amorphous In-Zn oxide (In:Zn = 1:3), Zn atom (bonded to 4 O; 3.25 Å from the defect) at interstitial H (charge -1; as a hydroxyl; nearest metals Zn at 2.5 Å, Zn at 2.6 Å, Zn at 2.7 Å, Zn at 2.7 Å and Zn at 2.8 Å) | LAK on r²SCAN geometries (remark: such values missed their lab check; a learned potential made the glass; it may ionize in a larger cell; metals trap two of the electrons, and in HSE06 such forms are almost never as stable as charge +1; includes a lasting rearrangement of the glass) | electric quadrupole interaction constant C_Q(⁶⁷Zn): -22.1 MHz
a-GaZnO (Ga:Zn = 1:5), Zn atom (neighbours O at 1.86, 1.98, 2.05 and 2.12 Å; nearest metal Ga at 2.50 Å; 2.67 Å from the defect) at an O vacancy (charge +2; the missing O was bonded to 1 Ga and 2 Zn; nearest metals Zn at 2.0 Å, Zn at 2.7 Å, Ga at 2.7 Å, Zn at 2.8 Å and Zn at 3.0 Å) | LAK on r²SCAN geometries (remark: such values missed their lab check; a learned potential made the glass; includes a lasting rearrangement of the glass) | electric quadrupole interaction constant C_Q(⁶⁷Zn): -32.1 MHz | electric field gradient asymmetry parameter: 0.39
amorphous In-Ga-Zn-O (In:Ga:Zn = 2:1:3), Zn atom (bonded to 4 O at 1.90 to 2.03 Å), defect-free, quenched sample 3 | LAK on r²SCAN geometries (remark: such values missed their lab check; a learned potential made the glass) | electric quadrupole interaction constant C_Q(⁶⁷Zn): 26.9 MHz
a-InZnO (In:Zn = 1:5), Zn atom (bonded to 4 O; 3.69 Å from the defect) (the higher in coupling of 2 such) at an O vacancy holding one H (charge -1; as H on metal; the missing O was bonded to 2 In and 2 Zn; nearest metals Zn at 1.8 Å, Zn at 2.0 Å, In at 2.3 Å, In at 2.7 Å and Zn at 3.4 Å) | r2SCAN (remark: such values missed their lab check; a learned potential made the glass; it may ionize in a larger cell; metals trap two of the electrons, and in HSE06 such forms are almost never as stable as charge +1) | electric quadrupole interaction constant C_Q(⁶⁷Zn): 24.4 MHz | electric field gradient asymmetry parameter: 0.10
amorphous Ga-Zn oxide (Ga:Zn = 1:2), Zn atom (bonded to 4 O; 2.38 Å from the defect) at interstitial H (charge +1; as a hydroxyl; nearest metals Zn at 2.4 Å, Zn at 2.5 Å, Zn at 2.6 Å, Zn at 3.2 Å and Zn at 3.2 Å) | HSE06 on r²SCAN geometries (remark: such values missed their lab check; a learned potential made the glass) | electric quadrupole interaction constant C_Q(⁶⁷Zn): 21.4 MHz
a-InZnO (In:Zn = 1:2), Zn atom (bonded to 4 O at 1.96 to 2.00 Å), defect-free, quenched sample 4 | r²SCAN with semicore states (remark: such values missed their lab check; a learned potential made the glass) | electric quadrupole interaction constant C_Q(⁶⁷Zn): 20.5 MHz
amorphous In-Ga-Zn oxide (In:Ga:Zn = 1:1:4), Zn atom (neighbours O at 1.91, 1.93 and 2.00 Å; H at 1.75 Å; nearest metal Zn at 2.82 Å; 1.75 Å from the defect) at an O vacancy holding one H (charge -1; as H on metal; the missing O was bonded to 1 In and 3 Zn; nearest metals Zn at 1.7 Å, Zn at 1.9 Å, Zn at 2.0 Å, In at 2.4 Å and Zn at 3.6 Å) | HSE06 on r²SCAN geometries (remark: such values missed their lab check; a learned potential made the glass; it may ionize in a larger cell; metals trap two of the electrons, and in HSE06 such forms are almost never as stable as charge +1; includes a lasting rearrangement of the glass) | electric quadrupole interaction constant C_Q(⁶⁷Zn): -26.9 MHz | electric field gradient asymmetry parameter: 0.62